{"compound": "gas-phase Si2H6 activation by Ir(acac)(cod) leading to the oxidative addition product Ir(SiH3)2(acac)(cod)", "system": "acac: acetylacetonate, cod: 1,5-cyclooctadiene", "method": "transition-state theory with Eckart tunneling on ωB97M-V//ωB97X-D3(BJ)", "remark": "this method missed its lab check on rates; may be far slower at low pressure", "log10 of the reaction probability per collision (100 °C, high-pressure limit)": -11.7, "log10 of the reaction probability per collision (200 °C, high-pressure limit)": -10.5, "log10 of the reaction probability per collision (300 °C, high-pressure limit)": -9.7, "log10 of the reaction probability per collision (400 °C, high-pressure limit)": -9.2}
{"compound": "bare Cu(111)", "system": "reaction C2H3O2* + NH3 → AcOH + NH2* at a full inhibitor layer of acetic acid (bound by AcOH → C2H3O2* + ½ H2; 6.7 per nm²), 1.48 nm² cell, gas at 10 Pa", "method": "transition-state theory on rev-vdW-DF2//r2SCAN+rVV10", "remark": "r2SCAN+rVV10 missed its lab check on layers' densities and losses; other bonds change too", "log10 of the reaction probability per collision (250 °C)": -8.6}
{"compound": "homogeneous gas-phase protolytic reaction between MoF6 and H2O2 producing Mo(OOH)F5 and HF", "method": "transition-state theory with Eckart tunneling on ωB97M-V//ωB97X-D3(BJ)", "remark": "this method missed its lab check on rates", "log10 of the reaction probability per collision (100 °C, high-pressure limit)": -12.9, "log10 of the reaction probability per collision (200 °C, high-pressure limit)": -11.2, "log10 of the reaction probability per collision (300 °C, high-pressure limit)": -10.0, "log10 of the reaction probability per collision (400 °C, high-pressure limit)": -9.2}
{"compound": "non-crystalline Al2O3 with 7.2 surface OH groups per square nanometer", "system": "reaction [C4H9O3P]H* + Mo(NtBu)2(NMe2)2 → [C4H9O3P]Mo(NtBu)2(NMe2)* + HNMe2 (Mo(NtBu)2(NMe2)2 = bis(tert-butylimido)bis(dimethylamido)molybdenum) at a full inhibitor layer of butylphosphonic acid (bound by BuPO3H2 + OH* → PC4H10O3* + H2O; 5.4 per nm²), 1.11 nm² supercell, gas pressure 10 Pa", "method": "transition-state theory on rev-vdW-DF2//r2SCAN+rVV10", "remark": "not checked against measurements; one patch of a glass that a learned potential made; the reference layer relaxed to a lower form; the slab has a lower form; with estimated vibrations", "log10 of the reaction probability per collision (250 °C)": -12.3}
{"compound": "the gas-phase reaction Ru(tmm)(CO)2 + Si(CH3)(OSiH3)3 → Ru(Si(OSiH3)3)(CH3)(tmm)(CO)2", "system": "second reactant: a molecular model of a methyl; surface modeled: a low-k organosilicate; tmm: trimethylenemethane", "method": "transition-state theory with Eckart tunneling on ωB97M-V//ωB97X-D3(BJ)", "remark": "not checked against measurements; the pair has a much lower bound form, so the molecule may stay on the site instead", "log10 of the reaction probability per collision (100 °C, high-pressure limit)": -11.7, "log10 of the reaction probability per collision (200 °C, high-pressure limit)": -10.8, "log10 of the reaction probability per collision (300 °C, high-pressure limit)": -10.3, "log10 of the reaction probability per collision (400 °C, high-pressure limit)": -9.8}
{"compound": "gas-phase abstraction Co(tmeda)Cl2 + SiH3 → Co(tmeda)Cl + SiH3Cl", "system": "tmeda: tetramethylethylenediamine", "method": "transition-state theory with Eckart tunneling on ωB97M-V//ωB97X-D3(BJ)", "remark": "not checked against measurements; in ωB97M-V at 300 °C it's limited by collisions, so only an upper bound; overstated, as the saddle lies below the reactants", "log10 of the reaction probability per collision (100 °C, high-pressure limit)": 0.0, "log10 of the reaction probability per collision (200 °C, high-pressure limit)": 0.0, "log10 of the reaction probability per collision (300 °C, high-pressure limit)": -0.2, "log10 of the reaction probability per collision (400 °C, high-pressure limit)": -0.6}
{"compound": "amorphous Si3N4 with 4.3 NH2 and 4.3 NH per nm²", "system": "reaction [C6H5S]* + Ru(tmm)(CO)3 → [C6H5S]Ru(tmm)(CO)2* + CO (Ru(tmm)(CO)3 = tricarbonyl(trimethylenemethane)ruthenium) at a full inhibitor layer of benzenethiol (bound by PhSH + NH2* → C6H5S* + NH3; 3.4 per nm²), less one molecule per cell,, 1.16 nm² cell, gas at 10 Pa", "method": "transition-state theory on HSE06-D3(BJ)//r2SCAN+rVV10", "remark": "not checked against measurements; its edge-sharing tetrahedra may be unusually reactive; no saddle was found; one patch of a glass that a learned potential made; the products lie above the transition state; the slab has a lower form; with estimated vibrations", "log10 of the reaction probability per collision (250 °C)": -19.3}
{"compound": "bimolecular gas-phase addition step H2O + MoO2F2 → MoO(OH)2F2", "method": "transition-state theory with Eckart tunneling on ωB97M-V//ωB97X-D3(BJ)", "remark": "not checked against measurements; may be far slower at low pressure", "log10 of the reaction probability per collision (100 °C, high-pressure limit)": -12.4, "log10 of the reaction probability per collision (200 °C, high-pressure limit)": -10.9, "log10 of the reaction probability per collision (300 °C, high-pressure limit)": -9.8, "log10 of the reaction probability per collision (400 °C, high-pressure limit)": -9.0}
{"compound": "AlN(0001) with 3/4 ML NH2 and 1/4 ML NH3 on the top-layer Al atoms", "system": "reaction N-H* + MoO2Br2 → N-MoO2Br* + HBr, 1.00 nm² supercell, gas pressure 10 Pa", "method": "transition-state theory on ωB97M-V//r2SCAN+rVV10", "remark": "r2SCAN+rVV10 missed its lab check on sticking probabilities; the polar slab has an unscreened field", "log10 of the reaction probability per collision (250 °C)": -4.5}
{"compound": "bare Rh(111)", "system": "reaction H2 → H* + H*, 0.99 nm² cell, gas at 10 Pa", "method": "transition-state theory on r2SCAN+rVV10", "remark": "this method missed its lab check on barriers; no saddle was found; r2SCAN+rVV10's magnetism here may be an artefact", "log10 of the reaction probability per collision (250 °C)": 0.0}
{"compound": "the gas-phase protolysis Pt(MeCp)(CH3)3 + N2H4 → Pt(NH2NH)(CH3)3 + MeCpH", "system": "MeCpH: 1-methylcyclopentadiene", "method": "transition-state theory with Eckart tunneling on ωB97M-V//ωB97X-D3(BJ)", "remark": "this method missed its lab check on rates", "log10 of the reaction probability per collision (100 °C, high-pressure limit)": -22.2, "log10 of the reaction probability per collision (200 °C, high-pressure limit)": -18.8, "log10 of the reaction probability per collision (300 °C, high-pressure limit)": -16.5, "log10 of the reaction probability per collision (400 °C, high-pressure limit)": -14.9}
{"compound": "bare (110) face of molybdenum", "system": "reaction Mo(C6H6)2 → C12H11Mo* + H* (by C-H scission) at a full inhibitor layer of bis(dimethylamino)dimethylsilane (bound by SiMe2(NMe2)2 → SiC6H17N2* + ½ H2; 2.0 per nm²), less one molecule per cell,, 1.54 nm² supercell, gas pressure 10 Pa", "method": "transition-state theory on rev-vdW-DF2//r2SCAN+rVV10", "remark": "not checked against measurements; a structure isn't fully relaxed; an unconfirmed saddle; its electronic state is in doubt; the inhibitors move aside, over an unknown barrier; with estimated vibrations", "log10 of the reaction probability per collision (250 °C)": 0.0}
{"compound": "the gas-phase reaction Ru(dmbd)(CO)2 + Si(NH2)(OSiH3)3 → RuH(NHSi(OSiH3)3)(dmbd)(CO)2", "system": "second reactant: a molecular model of an amino group on oxide; surface modeled: silicon oxynitride; dmbd: 2,3-dimethylbutadiene", "method": "transition-state theory with Eckart tunneling on ωB97M-V//ωB97X-D3(BJ)", "remark": "not checked against measurements", "log10 of the reaction probability per collision (100 °C, high-pressure limit)": -15.5, "log10 of the reaction probability per collision (200 °C, high-pressure limit)": -14.1, "log10 of the reaction probability per collision (300 °C, high-pressure limit)": -13.1, "log10 of the reaction probability per collision (400 °C, high-pressure limit)": -12.4}
{"compound": "non-crystalline HfO2 with 6.7 surface OH groups per square nanometer", "system": "reaction O-H* + AlMe2(OiPr) → O-AlMe2* + iPrOH (AlMe2(OiPr) = isopropoxodimethylaluminium), 1.19 nm² supercell, gas pressure 10 Pa", "method": "transition-state theory on r2SCAN+rVV10", "remark": "this method missed its lab check on sticking probabilities; one patch of a glass that a learned potential made", "log10 of the reaction probability per collision (250 °C)": 0.0}
{"compound": "monoclinic ZrO2(-111), hydroxylated (4.5 bridging OH per nm²)", "system": "reaction O-H* + Mo(NtBu)2(NMe2)2 → O-Mo(NtBu)2(NMe2)* + HNMe2 (Mo(NtBu)2(NMe2)2 = bis(tert-butylimido)bis(dimethylamido)molybdenum), 1.33 nm² supercell, gas pressure 10 Pa", "method": "transition-state theory on rev-vdW-DF2//r2SCAN+rVV10", "remark": "this method missed its lab check on sticking probabilities; a lower path may exist", "log10 of the reaction probability per collision (250 °C)": -1.9}
{"compound": "bare TiN(100)", "system": "reaction RuO4 → RuO3* + O* at a full inhibitor layer of acetylacetone (enol) (bound by Hacac → C5H7O2* + ½ H2; 3.4 per nm²), less one molecule per cell,, 1.78 nm² cell, gas at 10 Pa", "method": "transition-state theory on optB88-vdW//r2SCAN+rVV10", "remark": "not checked against measurements; from a constrained structure, not a true saddle; its electronic state is in doubt; other bonds change too; with estimated vibrations", "log10 of the reaction probability per collision (250 °C)": 0.0}
{"compound": "silylation channel of the gas-phase MoBr4 + SiH4 reaction leading to Mo(SiH3)Br3 + HBr", "method": "transition-state theory with Eckart tunneling on ωB97M-V//ωB97X-D3(BJ)", "remark": "not checked against measurements", "log10 of the reaction probability per collision (100 °C, high-pressure limit)": -21.7, "log10 of the reaction probability per collision (200 °C, high-pressure limit)": -17.7, "log10 of the reaction probability per collision (300 °C, high-pressure limit)": -15.1, "log10 of the reaction probability per collision (400 °C, high-pressure limit)": -13.2}
{"compound": "bimolecular gas-phase addition step HCHO + MoO2Cl2 → Mo(HCOO)(OH)Cl2", "method": "transition-state theory with Eckart tunneling on ωB97M-V//ωB97X-D3(BJ)", "remark": "not checked against measurements; needs a change of spin, so may be far slower; may be far slower at low pressure", "log10 of the reaction probability per collision (100 °C, singlet path, high-pressure limit)": -33.8, "log10 of the reaction probability per collision (200 °C, singlet path, high-pressure limit)": -28.4, "log10 of the reaction probability per collision (300 °C, singlet path, high-pressure limit)": -24.7, "log10 of the reaction probability per collision (400 °C, singlet path, high-pressure limit)": -21.9}
{"compound": "gas-phase ligand-exchange reaction ReF6 + Si2H6 → ReHF5 + SiH3SiH2F", "method": "transition-state theory with Eckart tunneling on ωB97M-V//ωB97X-D3(BJ)", "remark": "not checked against measurements; strong spin-orbit coupling is left out", "log10 of the reaction probability per collision (100 °C, high-pressure limit)": -15.5, "log10 of the reaction probability per collision (200 °C, high-pressure limit)": -13.3, "log10 of the reaction probability per collision (300 °C, high-pressure limit)": -11.8, "log10 of the reaction probability per collision (400 °C, high-pressure limit)": -10.8}
{"compound": "bare (110) face of tungsten", "system": "reaction SiH3(NiPr2) → SiH2(NiPr2)* + H* (SiH3(NiPr2) = (diisopropylamino)silane) at a full inhibitor layer of (dimethylamino)trimethylsilane (bound by SiMe3(NMe2) → SiC5H14N* + ½ H2; 2.0 per nm²), 1.48 nm² supercell, gas pressure 10 Pa", "method": "transition-state theory on r2SCAN+rVV10", "remark": "not checked against measurements; an unconfirmed saddle; the inhibitors move aside, over an unknown barrier; with estimated vibrations", "log10 of the reaction probability per collision (250 °C)": 0.0}
{"compound": "non-crystalline Ta2O5 with 4.7 surface OH groups per square nanometer", "system": "reaction [C4H9S]* + MoCl5 → Cl* + [C4H9S]MoCl4 at a full inhibitor layer of butanethiol (bound by BuSH + OH* → C4H9S* + H2O; 3.1 per nm²), 1.27 nm² supercell, gas pressure 10 Pa", "method": "transition-state theory on optB88-vdW//r2SCAN+rVV10", "remark": "not checked against measurements; a higher saddle may lie on the way; from a constrained structure, not a true saddle; one patch of a glass that a learned potential made; other bonds change too; the products lie above the transition state; the slab has a lower form; with estimated vibrations", "log10 of the reaction probability per collision (400 °C)": 0.0}
{"compound": "bare (0001) face of ruthenium", "system": "reaction HfCp(NMe2)3 → C11H22HfN3* + H* (by C-H scission; HfCp(NMe2)3 = (cyclopentadienyl)tris(dimethylamido)hafnium) at a full inhibitor layer of CF3COOH (bound by CF3COOH → C2O2F3* + ½ H2; 6.3 per nm²), less one molecule per cell,, 1.57 nm² supercell, gas pressure 10 Pa", "method": "transition-state theory on r2SCAN+rVV10", "remark": "not checked against measurements; with estimated vibrations", "log10 of the reaction probability per collision (250 °C)": -14.1}
{"compound": "the gas-phase reaction MoOCl4 + Si(NH2)(OSiH3)3 → Mo(OSi(OSiH3)3)(NH2)Cl4", "system": "second reactant: a molecular model of an amino group on oxide; surface modeled: silicon oxynitride", "method": "transition-state theory with Eckart tunneling on ωB97M-V//ωB97X-D3(BJ) (ωB97X-V for some structures)", "remark": "not checked against measurements", "log10 of the reaction probability per collision (100 °C, high-pressure limit)": -19.8, "log10 of the reaction probability per collision (200 °C, high-pressure limit)": -17.3, "log10 of the reaction probability per collision (300 °C, high-pressure limit)": -15.7, "log10 of the reaction probability per collision (400 °C, high-pressure limit)": -14.5}
{"compound": "gas-phase ligand-exchange reaction NbF5 + SiH2Cl2 → NbHF4 + SiHCl2F", "method": "transition-state theory with Eckart tunneling on ωB97M-V//ωB97X-D3(BJ)", "remark": "not checked against measurements", "log10 of the reaction probability per collision (100 °C, high-pressure limit)": -14.4, "log10 of the reaction probability per collision (200 °C, high-pressure limit)": -12.5, "log10 of the reaction probability per collision (300 °C, high-pressure limit)": -11.3, "log10 of the reaction probability per collision (400 °C, high-pressure limit)": -10.4}
{"compound": "MoF6 + SiCl2 → Mo(SiCl2F)F5 (insertion, gas phase)", "method": "transition-state theory with Eckart tunneling on ωB97M-V//ωB97X-D3(BJ)", "remark": "this method missed its lab check on rates; may be far slower at low pressure", "log10 of the reaction probability per collision (100 °C, high-pressure limit)": -9.9, "log10 of the reaction probability per collision (200 °C, high-pressure limit)": -8.8, "log10 of the reaction probability per collision (300 °C, high-pressure limit)": -8.1, "log10 of the reaction probability per collision (400 °C, high-pressure limit)": -7.6}
{"compound": "the gas-phase reaction CH3CH2SH + cyclo[OSiH2OSiH2] → CH3CH2SSiH2OSiH2OH", "system": "second reactant: a molecular model of a siloxane ring of two Si; surface modeled: silica", "method": "transition-state theory with Eckart tunneling on ωB97M-V//ωB97X-D3(BJ)", "remark": "not checked against measurements", "log10 of the reaction probability per collision (100 °C, high-pressure limit)": -16.7, "log10 of the reaction probability per collision (200 °C, high-pressure limit)": -14.3, "log10 of the reaction probability per collision (300 °C, high-pressure limit)": -12.8, "log10 of the reaction probability per collision (400 °C, high-pressure limit)": -11.6}
{"compound": "the gas-phase ligand exchange Si(OCH3)4 + BH3 → SiH(OCH3)3 + BH2OCH3", "method": "transition-state theory with Eckart tunneling on ωB97M-V//ωB97X-D3(BJ)", "remark": "not checked against measurements; overstated, as the saddle lies below the reactants", "log10 of the reaction probability per collision (100 °C, high-pressure limit)": -6.9, "log10 of the reaction probability per collision (200 °C, high-pressure limit)": -6.4, "log10 of the reaction probability per collision (300 °C, high-pressure limit)": -6.1, "log10 of the reaction probability per collision (400 °C, high-pressure limit)": -5.9}
{"compound": "gas-phase oxidative addition Mo(CH2CHCH2)Cp(CO) + SiH2Cl2 → MoH(CH2CHCH2)(SiHCl2)Cp(CO)", "method": "transition-state theory with Eckart tunneling on ωB97M-V//ωB97X-D3(BJ)", "remark": "this method missed its lab check on rates; may be far slower at low pressure", "log10 of the reaction probability per collision (100 °C, high-pressure limit)": -7.4, "log10 of the reaction probability per collision (200 °C, high-pressure limit)": -7.2, "log10 of the reaction probability per collision (300 °C, high-pressure limit)": -7.0, "log10 of the reaction probability per collision (400 °C, high-pressure limit)": -6.9}
{"compound": "gas-phase silylation Ir(acac)(CO)2 + SiH2Cl2 → Ir(SiHCl2)(CO)2 + Hacac", "system": "Hacac: acetylacetone (enol), acac: acetylacetonate", "method": "transition-state theory with Eckart tunneling on ωB97M-V//ωB97X-D3(BJ)", "remark": "not checked against measurements", "log10 of the reaction probability per collision (100 °C, high-pressure limit)": -16.9, "log10 of the reaction probability per collision (200 °C, high-pressure limit)": -14.4, "log10 of the reaction probability per collision (300 °C, high-pressure limit)": -12.7, "log10 of the reaction probability per collision (400 °C, high-pressure limit)": -11.5}
{"compound": "vapor-phase conversion of RuCl4 to Ru(N(CH3)2)Cl3 by ligand exchange with SiH3N(CH3)2 (byproduct SiH3Cl)", "method": "transition-state theory with Eckart tunneling on ωB97M-V//ωB97X-D3(BJ) (ωB97X-V for some structures)", "remark": "not checked against measurements; a ground state's spin is unsure; overstated, as the saddle lies below the reactants", "log10 of the reaction probability per collision (100 °C, high-pressure limit)": -2.0, "log10 of the reaction probability per collision (200 °C, high-pressure limit)": -2.9, "log10 of the reaction probability per collision (300 °C, high-pressure limit)": -3.5, "log10 of the reaction probability per collision (400 °C, high-pressure limit)": -3.9}
{"compound": "gas-phase insertion Pt(MeCp)(CH3)3 + SiCl2 → Pt(SiCl2CH3)(MeCp)(CH3)2", "method": "transition-state theory with Eckart tunneling on ωB97M-V//ωB97X-D3(BJ)", "remark": "this method missed its lab check on rates; may be far slower at low pressure", "log10 of the reaction probability per collision (100 °C, high-pressure limit)": -21.7, "log10 of the reaction probability per collision (200 °C, high-pressure limit)": -18.6, "log10 of the reaction probability per collision (300 °C, high-pressure limit)": -16.5, "log10 of the reaction probability per collision (400 °C, high-pressure limit)": -15.0}
{"compound": "homogeneous gas-phase protolytic reaction between TaCl5 and N2H4 producing Ta(NH2NH)Cl4 and HCl", "method": "transition-state theory with Eckart tunneling on ωB97M-V//ωB97X-D3(BJ)", "remark": "this method missed its lab check on rates; overstated, as the saddle lies below the reactants", "log10 of the reaction probability per collision (100 °C, high-pressure limit)": -5.5, "log10 of the reaction probability per collision (200 °C, high-pressure limit)": -5.6, "log10 of the reaction probability per collision (300 °C, high-pressure limit)": -5.7, "log10 of the reaction probability per collision (400 °C, high-pressure limit)": -5.7}